DFT results

DFT-HSE06 run on wurtzite GaN in P63mc, vacancy of Ga next to a vacancy of N, charge +3, spin 3/2, about Cs symmetry, nucleus: Ga with 4 N at 1.93 to 1.94 Å, 1.94 Å from the atom with the most spin, mean of 2 alike, the higher in isotropic coupling's size of 2 such (remark: a state with opposed spins is lower; the ground state is unsure; the isotropic part lacks core polarization) finished: Fermi contact term for ⁶⁹Ga = -35.2 MHz, dipolar hyperfine coupling T(⁶⁹Ga) (A∥ = A_iso + 2T) = -0.35 MHz